First-principles data

formula & case & functional & remark & result \\
\hline
anatase cell of 8 TiO₂ units in which zinc replaces 2 of the titanium atoms and 2 oxygen atoms are missing & lowest in energy of the arrangements tried, cell shape and volume relaxed, space group P21, parent anatase cell axes with a ≤ b & PBEsol & not checked against measurements; the anatase cell is probably only metastable; the anatase cell is partly reconstructed & lattice parameter a 3.377 Å; unit cell parameter b 3.868 Å; lattice constant c 10.265 Å; V/Z 33.51 Å3; largest cell-angle deviation Δθ_max from 90° 1.4 degrees \\
zincblende AlN with 25% Yb cation substitution & stress-free, Al₃₆Yb₁₂N₄₈ SQS supercell, one configuration & r2SCAN+rVV10 & not checked against measurements & lattice parameter a 4.556 Å \\